Si dangling bond (backed by three Si) with P in place of the Si near the interface of SiO2 on Si0.75Ge0.25(001) strained to Si, in the Si0.75Ge0.25, 0.8 Å away from interface 2 / HSE06 (remark: one site in one model; shallow levels aren't counted) / stable charge state across the Si0.75Ge0.25 band gap 0.00 e